With PBEsol+SOC, we obtain for NaMg5 in P6/mmm (on the lattice of SrMg5) a density of states within about 0.2 eV of the Fermi level of 0.445 states/eV per atom. With MGGAC, we obtain for hexagonal Ti$_{2}$TaC in P6$_{3}$/mmc, no. 194 (at p = 10 GPa) a density of states within about 0.2 eV of the Fermi level of 0.768 states/eV per atom. With MS-PBEl, we obtain for tetragonal LaY$_{4}$ in I4/m, no. 87 a density of states within about 0.2 eV of the Fermi level of 1.677 states/eV per atom and an energy relative to the R-3m structure of 8.59 meV/atom. With GAM, we obtain for orthorhombic Hg$_{4}$SnSe$_{2}$Te$_{3}$ in Imm2, no. 44 a density of states within about 0.2 eV of the Fermi level of 0.281 states/eV per atom. With LAK, we obtain for Mo2VSi2 in P4/mbm (+2.4% biaxial strain in the (001) plane) a density of states within about 0.2 eV of the Fermi level of 0.703 states/eV per atom. Calculations on B2 PtZr with r²SCAN yield a density of states within about 0.2 eV of the Fermi level of 0.956 states/eV per atom and a mean Fermi velocity of 5.658 10⁵ m/s. Calculations on cubic MnCo$_{2}$Pb in Fm$\bar{3}$m, no. 225 with r²SCAN yield a density of states within about 0.2 eV of the Fermi level of 0.657 states/eV per atom, a mean Fermi velocity of 3.919 10⁵ m/s, a spin polarisation near the Fermi level of -26.01 % and a largest spin moment on one atom of 3.591 μB. With GGA-PBEsol, we obtain for tetragonal Hf$_{2}$CrPt in P4/mmm, no. 123 a density of states within about 0.2 eV of the Fermi level of 0.723 states/eV per atom, a mean Fermi velocity of 3.797 10⁵ m/s, a spin polarisation near the Fermi level of -22.38 %, a shear modulus (Hill average) of 67.90 GPa, a Young's modulus (Hill average) of 180.8 GPa and an elastic constant C11 of 271.5 GPa. Calculations on hexagonal ScHfN in P$\bar{6}$m2, no. 187 (at p = 2.5 GPa) with r²SCAN yield a density of states within about 0.2 eV of the Fermi level of 0.350 states/eV per atom. With GGA-PBEsol, we obtain for hexagonal HfTiAsB in P6$_{3}$mc, no. 186 a density of states within about 0.2 eV of the Fermi level of 0.336 states/eV per atom, a shear modulus (Hill average) of 89.89 GPa, a Young's modulus (Hill average) of 225.9 GPa, an elastic constant C11 of 226.4 GPa, an elastic constant C12 of 95.31 GPa and an elastic constant C13 of 121.2 GPa. Calculations on Ag in Fm-3m (-0.75% biaxial strain in the (111) plane) with HSE yield a density of states within about 0.2 eV of the Fermi level of 0.237 states/eV per atom and a mean Fermi velocity of 16.11 10⁵ m/s. With r²SCAN, we obtain for monoclinic InGaSe$_{2}$Te in Cm, no. 8 a density of states within about 0.2 eV of the Fermi level of 0.100 states/eV per atom. Calculations on tetragonal Mo$_{5}$W$_{4}$Al in P4/mmm, no. 123 (fixed Ta$_{5}$W$_{4}$Al cell) with rVV10 yield a density of states within about 0.2 eV of the Fermi level of 0.819 states/eV per atom. With HSE06+D3(BJ), we obtain for TaW2S4Se2 in P3m1 (+2.25% biaxial strain in the (0001) plane, other dimensions held) a density of states within about 0.2 eV of the Fermi level of 0.173 states/eV per atom. Calculations on orthorhombic CoNi in Pmma, no. 51 (at p = 5 GPa) with GGA-PBEsol yield a density of states within about 0.2 eV of the Fermi level of 1.034 states/eV per atom, a mean Fermi velocity of 2.645 10⁵ m/s, a spin polarisation near the Fermi level of -71.84 %, a largest spin moment on one atom of 1.675 μB and an orbital moment of the most magnetic element of 0.068 μB. In experiments on CoNi (Fm-3m) at ambient pressure, the ordered moment is 1.8 μB (for Co, neutron diffraction). Calculations on Al5MoRh4 in P4/mmm with SCAN yield a density of states within about 0.2 eV of the Fermi level of 0.397 states/eV per atom, a spin polarisation near the Fermi level of 24.08 % and a largest spin moment on one atom of 0.679 μB. Calculations on Cu7Cd in Fm-3m with DFT-LDA yield a density of states within about 0.2 eV of the Fermi level of 0.310 states/eV per atom. With GGA-PBEsol, we obtain for RuIr8 in I4/mmm (-1.5% uniaxial strain along [100]) a density of states within about 0.2 eV of the Fermi level of 0.824 states/eV per atom, an energy relative to the unstrained cell of 6.564 meV/atom and a uniaxial stress, positive in tension of -10.17 GPa. Calculations on monoclinic HfZr$_{3}$N$_{4}$ in C2/m, no. 12 ([100] axis strained uniaxially by +1.5%) with WC yield a density of states within about 0.2 eV of the Fermi level of 0.320 states/eV per atom. With GGA-PBEsol, we obtain for TiAgGe2 in P4/nmm a density of states within about 0.2 eV of the Fermi level of 0.481 states/eV per atom, a shear modulus (Hill average) of 60.42 GPa, a Young's modulus (Hill average) of 155.3 GPa, an elastic constant C11 of 186.1 GPa, an elastic constant C12 of 115.5 GPa and an elastic constant C13 of 79.85 GPa. With r²SCAN, we obtain for tetragonal VNi$_{5}$Cu$_{2}$ in I4/mmm, no. 139 a density of states within about 0.2 eV of the Fermi level of 0.689 states/eV per atom. Calculations on CaAg6Sb2 in P4/mmm with r²SCAN+SOC yield a density of states within about 0.2 eV of the Fermi level of 0.313 states/eV per atom. With r²SCAN, we obtain for Sc2FeRu3C2P2 in Cm (-1.6% biaxial strain in the (100) plane) a density of states within about 0.2 eV of the Fermi level of 0.386 states/eV per atom, an energy relative to the unstrained cell of 5.857 meV/atom and a mean in-plane stress, positive in tension of -4.250 GPa. With revTPSS, we obtain for Sr2IrO4 in I4/mmm (at 15 GPa) a density of states within about 0.2 eV of the Fermi level of 0.468 states/eV per atom.